Simulation summary

At the G0W0@ωB97X-D3(BJ)//ωB97X-D3(BJ) level, gaseous RhOBr (name: bromooxorhodium) (remark: not checked against measurements) shows a binding energy of the occupied level numbered 1 from the HOMO, degenerate sets counted once of 9.8 eV, a binding energy of the occupied level numbered 2 from the HOMO, degenerate sets counted once of 9.9 eV, a binding energy of the occupied level numbered 3 from the HOMO, degenerate sets counted once of 10.0 eV, a binding energy of the occupied level numbered 4 from the HOMO, degenerate sets counted once of 10.0 eV, a binding energy of the occupied level numbered 5 from the HOMO, degenerate sets counted once of 10.5 eV and a binding energy of the occupied level numbered 6 from the HOMO, degenerate sets counted once of 10.9 eV.
According to G0W0@ωB97X-D3(BJ)//ωB97X-D3(BJ), gaseous ZrOI (name: iodooxozirconium) (remark: not checked against measurements) has a binding energy of the occupied level numbered 1 from the HOMO, degenerate sets counted once of 7.1 eV, a binding energy of the occupied level numbered 2 from the HOMO, degenerate sets counted once of 9.5 eV, a binding energy of the occupied level numbered 3 from the HOMO, degenerate sets counted once of 9.7 eV, a binding energy of the occupied level numbered 4 from the HOMO, degenerate sets counted once of 10.5 eV, a binding energy of the occupied level numbered 5 from the HOMO, degenerate sets counted once of 11.5 eV and a binding energy of the occupied level numbered 6 from the HOMO, degenerate sets counted once of 11.7 eV.
At the G0W0@ωB97X-D3(BJ)//ωB97X-D3(BJ) level, gaseous TaCl4 (name: tantalum tetrachloride) (remark: not checked against measurements) shows a binding energy of the occupied level numbered 1 from the HOMO, degenerate sets counted once of 7.6 eV, a binding energy of the occupied level numbered 2 from the HOMO, degenerate sets counted once of 12.1 eV, a binding energy of the occupied level numbered 3 from the HOMO, degenerate sets counted once of 12.8 eV, a binding energy of the occupied level numbered 4 from the HOMO, degenerate sets counted once of 13.0 eV, a binding energy of the occupied level numbered 5 from the HOMO, degenerate sets counted once of 13.5 eV and a binding energy of the occupied level numbered 6 from the HOMO, degenerate sets counted once of 13.7 eV.
According to G0W0@ωB97X-D3(BJ)//ωB97X-D3(BJ), gaseous Nb(NtBu)H (name: (tert-butylimido)hydridoniobium) (remark: not checked against measurements) has a binding energy of the occupied level numbered 1 from the HOMO, degenerate sets counted once of 6.7 eV, a binding energy of the occupied level numbered 2 from the HOMO, degenerate sets counted once of 6.9 eV, a binding energy of the occupied level numbered 3 from the HOMO, degenerate sets counted once of 9.3 eV, a binding energy of the occupied level numbered 4 from the HOMO, degenerate sets counted once of 9.3 eV, a binding energy of the occupied level numbered 5 from the HOMO, degenerate sets counted once of 9.8 eV and a binding energy of the occupied level numbered 6 from the HOMO, degenerate sets counted once of 10.1 eV.
At the G0W0@ωB97X-D3(BJ)//ωB97X-D3(BJ) level, gaseous InMe(SH) (name: methyl(sulfanyl)indium) (remark: not checked against measurements) shows a binding energy of the occupied level numbered 1 from the HOMO, degenerate sets counted once of 7.6 eV, a binding energy of the occupied level numbered 2 from the HOMO, degenerate sets counted once of 9.4 eV, a binding energy of the occupied level numbered 3 from the HOMO, degenerate sets counted once of 9.6 eV, a binding energy of the occupied level numbered 4 from the HOMO, degenerate sets counted once of 10.2 eV, a binding energy of the occupied level numbered 5 from the HOMO, degenerate sets counted once of 12.0 eV and a binding energy of the occupied level numbered 6 from the HOMO, degenerate sets counted once of 12.6 eV.
At the G0W0@ωB97X-D3(BJ)//ωB97X-D3(BJ) level, gaseous SiH3(NCO) (name: (isocyanato)silane) shows a binding energy of the occupied level numbered 1 from the HOMO, degenerate sets counted once of 11.4 eV, a binding energy of the occupied level numbered 2 from the HOMO, degenerate sets counted once of 13.6 eV, a binding energy of the occupied level numbered 3 from the HOMO, degenerate sets counted once of 16.2 eV, a binding energy of the occupied level numbered 4 from the HOMO, degenerate sets counted once of 16.2 eV and a binding energy of the occupied level numbered 5 from the HOMO, degenerate sets counted once of 17.5 eV.
At the G0W0@ωB97X-D3(BJ)//ωB97X-D3(BJ) level, gaseous CI3 (name: triiodomethyl radical) (remark: not checked against measurements) shows a binding energy of the occupied level numbered 1 from the HOMO, degenerate sets counted once of 7.8 eV, a binding energy of the occupied level numbered 2 from the HOMO, degenerate sets counted once of 9.5 eV, a binding energy of the occupied level numbered 3 from the HOMO, degenerate sets counted once of 9.9 eV, a binding energy of the occupied level numbered 4 from the HOMO, degenerate sets counted once of 10.3 eV, a binding energy of the occupied level numbered 5 from the HOMO, degenerate sets counted once of 11.8 eV and a binding energy of the occupied level numbered 6 from the HOMO, degenerate sets counted once of 12.9 eV.
According to G0W0@ωB97X-D3(BJ)//ωB97X-D3(BJ), gaseous SiF2(NMe2) (name: (dimethylamido)difluorosilicon) (remark: not checked against measurements) has a binding energy of the occupied level numbered 1 from the HOMO, degenerate sets counted once of 8.6 eV, a binding energy of the occupied level numbered 2 from the HOMO, degenerate sets counted once of 9.6 eV, a binding energy of the occupied level numbered 3 from the HOMO, degenerate sets counted once of 10.4 eV, a binding energy of the occupied level numbered 4 from the HOMO, degenerate sets counted once of 13.5 eV, a binding energy of the occupied level numbered 5 from the HOMO, degenerate sets counted once of 13.8 eV and a binding energy of the occupied level numbered 6 from the HOMO, degenerate sets counted once of 14.5 eV.
At the G0W0@ωB97X-D3(BJ)//ωB97X-D3(BJ) level, gaseous Nb(NtBu)(OH) (name: (tert-butylimido)(hydroxo)niobium) (remark: not checked against measurements; a ground state's spin is unsure) shows a binding energy of the occupied level numbered 1 from the HOMO, degenerate sets counted once of 6.8 eV, a binding energy of the occupied level numbered 2 from the HOMO, degenerate sets counted once of 6.8 eV, a binding energy of the occupied level numbered 3 from the HOMO, degenerate sets counted once of 9.1 eV, a binding energy of the occupied level numbered 4 from the HOMO, degenerate sets counted once of 9.3 eV, a binding energy of the occupied level numbered 5 from the HOMO, degenerate sets counted once of 11.6 eV and a binding energy of the occupied level numbered 6 from the HOMO, degenerate sets counted once of 12.0 eV.
At the G0W0@ωB97X-D3(BJ)//ωB97X-D3(BJ) level, gaseous RhCp(CO)(OH2) (name: aqua(carbonyl)(cyclopentadienyl)rhodium) (remark: not checked against measurements) shows a binding energy of the occupied level numbered 1 from the HOMO, degenerate sets counted once of 6.5 eV, a binding energy of the occupied level numbered 2 from the HOMO, degenerate sets counted once of 7.5 eV, a binding energy of the occupied level numbered 3 from the HOMO, degenerate sets counted once of 8.1 eV, a binding energy of the occupied level numbered 4 from the HOMO, degenerate sets counted once of 8.8 eV, a binding energy of the occupied level numbered 5 from the HOMO, degenerate sets counted once of 9.4 eV and a binding energy of the occupied level numbered 6 from the HOMO, degenerate sets counted once of 9.8 eV.
At the G0W0@ωB97X-D3(BJ)//ωB97X-D3(BJ) level, gaseous As(vinyl)2 (name: divinylarsenic) (remark: not checked against measurements) shows a binding energy of the occupied level numbered 1 from the HOMO, degenerate sets counted once of 7.6 eV, a binding energy of the occupied level numbered 2 from the HOMO, degenerate sets counted once of 9.8 eV, a binding energy of the occupied level numbered 3 from the HOMO, degenerate sets counted once of 10.0 eV, a binding energy of the occupied level numbered 4 from the HOMO, degenerate sets counted once of 10.1 eV, a binding energy of the occupied level numbered 5 from the HOMO, degenerate sets counted once of 10.6 eV and a binding energy of the occupied level numbered 6 from the HOMO, degenerate sets counted once of 10.9 eV.
At the G0W0@ωB97X-D3(BJ)//ωB97X-D3(BJ) level, gaseous GeF3(NH2) (name: aminotrifluorogermane) shows a binding energy of the occupied level numbered 1 from the HOMO, degenerate sets counted once of 11.9 eV, a binding energy of the occupied level numbered 2 from the HOMO, degenerate sets counted once of 15.2 eV, a binding energy of the occupied level numbered 3 from the HOMO, degenerate sets counted once of 15.4 eV, a binding energy of the occupied level numbered 4 from the HOMO, degenerate sets counted once of 15.9 eV, a binding energy of the occupied level numbered 5 from the HOMO, degenerate sets counted once of 17.2 eV and a binding energy of the occupied level numbered 6 from the HOMO, degenerate sets counted once of 18.4 eV.